- gas-phase ion-pair formation e⁻ + BH3(py) → BH2(py)⁺ + H⁻ + e⁻, py: pyridine: ωB97M-V//ωB97X-D3(BJ) (remark: not checked against measurements) thermochemical threshold energy at 0 K 8.23 eV
- electron-impact dissociative attachment of CuF(NH2) gas forming Cu(NH2) and F⁻: r2SCAN-D4//ωB97X-D3(BJ) (remark: not checked against measurements; the double hybrid and the other functionals disagree) thermochemical threshold energy at 0 K 1.42 eV
- gas-phase dissociative electron attachment e⁻ + Ti(SiMe3)Cl3 → TiCl3⁻ + SiMe3: ωB97M-V//ωB97X-D3(BJ) (remark: not checked against measurements) thermochemical threshold energy at 0 K -0.28 eV
- reaction Nb(O)H2(g) + e⁻ → NbH2⁺(g, rearranged) + O⁻(g) + e⁻: PBE0-D3(BJ)//ωB97X-D3(BJ) (remark: not checked against measurements) thermochemical threshold energy at 0 K 13.24 eV
- gas-phase dissociative electron attachment e⁻ + SiCl3(dmp) → SiCl2(dmp) + Cl⁻, dmp: 3-dimethylaminopropyl: PBE0-D3(BJ)//ωB97X-D3(BJ) (remark: not checked against measurements) thermochemical threshold energy at 0 K 0.85 eV
- the gas-phase dissociative ionization e⁻ + SnCl3(OCH2CF3) → SnCl3⁺ + OCH2CF3 + 2 e⁻: B2GP-PLYP-D3(BJ)//ωB97X-D3(BJ) (remark: not checked against measurements) thermochemical threshold energy at 0 K 11.87 eV
- gas-phase dissociative ionization e⁻ + Ru(allyl)I(CO)3 → RuI(CO)3 + allyl⁺ + 2 e⁻: PBE0-D3(BJ)//ωB97X-D3(BJ) (remark: not checked against measurements) thermochemical threshold energy at 0 K 10.64 eV
- gas-phase dissociative ionization e⁻ + ZnMe(dmae) → ZnMe⁺ + dmae + 2 e⁻, dmae: 2-dimethylaminoethoxo: r2SCAN-D4//ωB97X-D3(BJ) (remark: not checked against measurements) thermochemical threshold energy at 0 K 11.29 eV
- the gas-phase dissociative electron attachment e⁻ + RuCl(OH) → RuCl + OH⁻: PBE0-D3(BJ)//ωB97X-D3(BJ) (remark: not checked against measurements) thermochemical threshold energy at 0 K 2.16 eV
- the gas-phase dissociative ionization e⁻ + Fe(CO)2(NO)2 → Fe(CO)2(NO) + NO⁺ + 2 e⁻: B2GP-PLYP-D3(BJ)//ωB97X-D3(BJ) (remark: not checked against measurements) thermochemical threshold energy at 0 K 10.75 eV
- the gas-phase ion-pair formation e⁻ + SnF3I → SnF2I⁺ + F⁻ + e⁻: B2GP-PLYP-D3(BJ)//ωB97X-D3(BJ) (remark: not checked against measurements) thermochemical threshold energy at 0 K 10.05 eV
- gas-phase dissociative ionization e⁻ + dmamp → (CH3)2NCH2C(CH3)2 + O⁺ + 2 e⁻, parent molecule: 1-dimethylamino-2-methyl-2-propoxyl radical: ωB97M-V//ωB97X-D3(BJ) (remark: not checked against measurements; unsure, as CCSD(T) disagrees) thermochemical threshold energy at 0 K 17.75 eV
- gas-phase dissociative ionization e⁻ + SbMe2(iPr) → SbMe2⁺ + iPr + 2 e⁻: PBE0-D3(BJ)//ωB97X-D3(BJ) (remark: not checked against measurements) thermochemical threshold energy at 0 K 9.66 eV
- the gas-phase dissociative ionization e⁻ + Ru(O2CH)3 → Ru(O2CH)2⁺ + O2CH + 2 e⁻: ωB97M-V//ωB97X-D3(BJ) (remark: not checked against measurements) thermochemical threshold energy at 0 K 12.02 eV
- gas-phase dissociative ionization e⁻ + BH3(SMe2) → BH2(SMe2)⁺ + H + 2 e⁻: PBE0-D3(BJ)//ωB97X-D3(BJ) (remark: not checked against measurements) thermochemical threshold energy at 0 K 9.82 eV
- the gas-phase ion-pair formation e⁻ + furan → C4H3O⁺ (SMILES [c]1ccoc1) + H⁻ + e⁻: B2GP-PLYP-D3(BJ)//ωB97X-D3(BJ) (remark: not checked against measurements) thermochemical threshold energy at 0 K 13.48 eV